Calculated properties

a-Ga-Zn-O (cation ratio Ga:Zn = 1:1), Zn atom (bonded to 4 O; 3.90 Å from the defect) (the higher in shift of 2 such) at an O vacancy (charge 0; the missing O was bonded to 1 Ga and 3 Zn; nearest metals Zn at 1.4 Å, Zn at 1.8 Å, Zn at 2.1 Å, Ga at 2.2 Å and Ga at 3.5 Å) by r²SCAN (remark: not checked against measurements; a learned potential made the glass; with the core hole its sign may differ) → initial-state ΔBE(Zn 1s) vs. the Zn mean in the defect-free film 0.26 eV, initial-state contribution to the Zn 1s binding energy shift, referenced to the same atom with no defect present 0.07 eV
amorphous InGaZnO₄ with 6.9 OH/nm², band of the Ga-F stretch of F bonded to Ga and W (mixed with the Zn-O stretch of OH bonded to two Zn; one mode per cell) at the reacting site after the step O-H* + WF6 → O-WF5* + HF, 1.2 nm² cell by GGA-PBEsol (remark: one small patch, and a learned potential made the glass; the product may have lower forms) → average length of the bonds undergoing the stretching vibration 1.967 Å
cyclo[CH2CH2CH2CH2CH2CH2CHCH] adsorbed on Al/Cu-terminated η2-CuAl(001) (axes b < c < a) by RPBE//rev-vdW-DF2 (remark: the same calculation in rev-vdW-DF2 missed its lab check) → adsorption energy (negative values indicate binding) -0.29 eV, energy of formation from CH₄(g) and H₂(g) 7.78 eV
Ru Σ7 (0001) twist GB (hcp) with Ni, one solute atom per 1.33 nm² by r²SCAN (remark: not checked against measurements) → E_seg^FS (substitutional site in bulk Ru → most stable site on either fracture surface, negative = bound) -0.39 eV
β-Si₃N₄(0001) terminated with 6.0 NH₂ and 6.0 NH groups per nm², reaction N-H* + BEt3 → N-BEt2* + C2H6 (first ligand exchange), 1.50 nm² cell by HSE06-D3(BJ)//r²SCAN+rVV10 → slab LUMO energy relative to vacuum after the reaction step (any gaseous product removed) -0.87 eV
hydroxyl-terminated hexagonal La₂O₃(0001) with a surface OH density of 10.0 nm⁻², O atom (in AlClHO; bonded to H and Al; accepting an H bond from O) of the adsorbed product of the step O-AlCl2* + H2O → O-AlCl(OH)* + HCl (earlier: AlCl3 monomer binds at O-H and loses Cl as HCl), coverage 0.83 per nm² by r²SCAN ΔSCF on r²SCAN+rVV10 geometries (remark: its lab check passed, but had no case like this; one of several forms of this termination; the surface is metastable, as it has a lower form; the product may have lower forms; a little less sure, as it converged slowly) → BE(O 1s) relative to E_vac of the surface prior to adsorption (single-line experimental calibration) 535.63 eV
hydroxylated α-Al₂O₃(0001) surface with 15.3 bridging OH groups per nm², Ir atom (in a molecule with no bond to the surface; bonded to 6 O) of intact adsorbed Ir(acac)3, coverage 0.73 per nm² by r²SCAN ΔSCF on r²SCAN+rVV10 geometries (remark: not checked against measurements; less sure for a transition metal in a compound) → core-level Ir 4f7/2 binding-energy shift (relative to Ir bonded to 6 O in gaseous Ir(acac)3) -0.46 eV, initial-state part of the Ir 4f7/2 shift (relative to Ir bonded to 6 O in gaseous Ir(acac)3) 0.08 eV, final-state (screening) part of the Ir 4f7/2 shift (relative to Ir bonded to 6 O in gaseous Ir(acac)3) -0.54 eV
reaction AlH(Cp)* → AlH* + (Cp)* on Al/Rh-terminated RhAl(110) by harmonic transition-state theory on r²SCAN+rVV10//rev-vdW-DF2 (remark: the same calculation in rev-vdW-DF2 missed its lab check on barriers; an adsorbate's ring lies on the surface, and has nearly left its metal) → 200 °C forward rate constant, log10(k/s⁻¹) 9.7, 300 °C forward rate constant, log10(k/s⁻¹) 10.3, 400 °C forward rate constant, log10(k/s⁻¹) 10.8
bare monoclinic ZrO2(-111), ordered monolayer of the thiol C11H24OS (R-SH → RS* + H*, R = 11-hydroxyundecyl, H* on a surface anion), 4.51 molecules per nm², 2 per cell by optB88-vdW on rev-vdW-DF2 geometries (remark: this kind of calculation missed its lab check; such changes were mostly too negative; protons moved, so the layer isn't quite the equation's product) → Φ_coated − Φ_uncoated (step in E_vac at zero band bending) 0.07 eV
orthorhombic (Pca2_1) ZrO₂(001) ferroelectric capacitor with W(110) electrodes at zero bias, 8 cation planes thick, bcc W strained to fit the film, abrupt single-domain model, polarization counted from cubic fluorite, with 1/2 O added for each outermost cation at its top interface, polarized toward the top interface by RPBE on r²SCAN+rVV10 geometries (remark: not checked against measurements) → change in electron barrier height at the top interface relative to the stoichiometric interface -0.62 eV
AlN(101̄0) with each surface Al terminated by one F and each surface N by one H, etch step *Al + *NH2 + HCl(g) → *Al-Cl + NH3(g) (HCl turning NH2 into NH3; once the site has reacted with 1 HCl), 0.93 nm² cell by r²SCAN+rVV10 (remark: includes the relief of any strain from the step before) → slab HOMO energy vs. vacuum after reaction, with any gas-phase product removed -8.42 eV, lowest unoccupied energy level of the slab relative to vacuum after the reaction step and removal of any gaseous product -3.39 eV, Δμ⊥ per cell (outward positive, post-step minus pre-step surface, any gas product gone) 0.10 e Å
nitrogen vacancy with an added oxygen atom near the interface of Si₃N₄ deposited on the polar faces of Al₀.₂₅Ga₀.₇₅N, 3.9 Å into the Al0.25Ga0.75N from interface 1, the metal face, (0001), of Al0.25Ga0.75N against Si3N4 by HSE (remark: one site in one model; one charge is only metastable; this method missed its lab check) → +1/0 CTL relative to the Al₀.₂₅Ga₀.₇₅N VBM 3.86 eV, +1/-1 CTL relative to the Al₀.₂₅Ga₀.₇₅N VBM 3.82 eV, 0/-1 CTL relative to the Al₀.₂₅Ga₀.₇₅N VBM 3.78 eV
antiparallel bilayer of H-WTe2 on HfS2 in AbC BaB stacking, sites lettered from the bottom, anions in capitals, strained to a common lattice by optB86b-vdW (remark: not checked against measurements; rough, as the gap is nearly or fully closed) → potential step (top vacuum minus bottom vacuum) 440.7 mV, wavenumber of the rigid-layer shear mode 9.4 cm⁻¹, ω_LBM (rigid layers) 26.3 cm⁻¹
reaction Al(CH3)2Cl* → Al(CH3)Cl* + CH3* on Al/Ni-terminated NiAl(110) precovered with 3.0 Me-amd per nm², 1.64 nm² cell, Me-amd: N,N'-dimethylacetamidinate by r²SCAN+rVV10//rev-vdW-DF2 (remark: the same calculation in rev-vdW-DF2 missed its lab check on clean surfaces' barriers; it binds differently on the clean surface; the clean surface's cell may differ in width) → transition-state energy relative to that on the clean surface, both referenced to the gas phase 0.88 eV
carbon on the silicon site near the interface of SiO₂ with the polar faces of 4H-SiC (model 3), 1.6 Å into the 4H-SiC from interface 2, the C face, (000-1), of 4H-SiC against SiO2, at a site bonded to 4 C, Fermi level at the VBM of 4H-SiC, against graphite and Si by r²SCAN (remark: one site in one model; not checked against measurements) → defect formation energy in charge state +2 2.03 eV, defect formation energy in charge state +1 1.77 eV, defect formation energy in charge state 0 1.76 eV, defect formation energy in charge state -1 4.84 eV
pristine β-Ga₂O₃(010), surface Ga atom (bonded to 3 O, and to Cl of the adsorbate; 0.1 Å above the adsorbate-free surface's top heavy atom; Ga-O 1.77 to 1.91 Å, Ga-adsorbate Cl 2.30 Å; one of 2 alike) beside reacted ZrCl4 (split into Cl3Zr (on Ga and O) and Cl (on Ga)), coverage 0.73 per nm² by HSE06 ΔSCF on r²SCAN+rVV10 geometries (remark: its lab check passed, but had no case like this; the surface is metastable, as it has a lower form; its calibration, in a metal, may not carry over; other products may be lower) → BE(Ga 2p3/2) relative to E_vac of the surface prior to adsorption (single-line experimental calibration) 1123.32 eV
gallium mononitride, Li–S defect pair (Li_Ga–S_N), net spin 1 μB at charge 0 and 0 μB at charge -1 by DD-r²SCAN (remark: the carrier changes its orbital on the way; such barriers missed their lab check, and real ones can be far lower) → ΔEb for electron capture, q = 0 (classical, from potential energy curves along the configuration coordinate) 1.06 eV, Eb (Marcus), electron capture, q = 0 1.31 eV, nonradiative hole capture barrier in the Marcus approximation, charge state -1 before capture 0.05 eV
amorphous TiSi₂O₆ network, one Ne atom by rev-vdW-DF2 on r²SCAN+rVV10 geometries (remark: not checked against measurements; a learned potential made the glass; in some cells counted from a lower form of the glass) → activation energy for diffusion, from the most stable site to the top of the easiest path through the glass (median of 5 cells) 0.64 eV
elementary step RuCl₂* → RuCl* + Cl* at the Al/Ru-terminated (110) surface of RuAl by optB88-vdW//rev-vdW-DF2 (remark: this method puts whole depositions too far uphill) → reaction energy at infinite separation of the adsorbed species -0.25 eV
La on Cu's site in amorphous Cu50Zr50, mean over sites by r²SCAN (remark: not checked against measurements; a learned potential made the glass; only 1 site gave a value; sites were chosen for an easy hop of the host's atom) → jump barrier into an adjacent copper vacancy 0.21 eV
a-In-Ga-O (cation ratio In:Ga = 1:5), Ga atom (neighbours O at 1.81, 1.84, 1.85 and 1.88 Å; nearest metal Ga at 2.99 Å; 2.52 Å from the defect) at interstitial H (charge +1; as a hydroxyl; nearest metals Ga at 2.3 Å, Ga at 2.5 Å, Ga at 2.7 Å, In at 2.9 Å and In at 3.1 Å) by LAK ΔSCF on r²SCAN geometries (remark: not checked against measurements; a learned potential made the glass; without the cell's charged background, about 0.2 eV higher per unit of positive charge) → Ga 2p BE shift vs. mean Ga BE of the defect-free film -0.05 eV
reaction of water with Si(SiH₃)₃-Br (a cluster model for silicon previously etched with a halogen) that breaks the Si-Br bond in aqueous solution, 6 further explicit waters, in pure water, associative path by PBE0-D3(BJ)/SMD//B3LYP-D4 (remark: this method missed its lab check; no saddle was found, so a constrained structure stands in for it) → Gibbs free energy of the first transition state (Si-O bond formation) relative to the separated reactants at 25 °C 27.6 kJ mol⁻¹
reaction SiH₄* + Cl* → SiH₃* + HCl* on Rh(211) precovered with 5.6 Cl per nm², 1.07 nm² cell by RPBE//rev-vdW-DF2 (remark: an adsorbed state may be short-lived; only a state on top of the layer, and a chemisorbed one may have been missed; it may split as it lands; only an estimate, as no saddle converged) → transition-state energy relative to the separately adsorbed reactants 0.92 eV
alpha-quartz silicon(IV) oxide, S–H defect pair (S_O–Hᵢ), in its lowest form at each charge by DD-r²SCAN (remark: not checked against measurements) → Ω_rel for q = -1 with EF at the valence-band maximum 38.2 Å^3, relaxation volume ΔV_rel of the -1 charge state, Fermi energy at the conduction band edge 17.5 Å^3, dE_f/dε_∥ ((001) biaxial strain, tension positive, charge state -1, EF = E_VBM) -161 meV/%, strain sensitivity of the defect formation energy under [100] uniaxial tensile stress, signed minimum over orientations (q = -1, Fermi level at VBM) -84 meV/%, maximum strain derivative of the defect formation energy over orientations, uniaxial tension along [100], charge state -1, Fermi level at the VBM -39 meV/%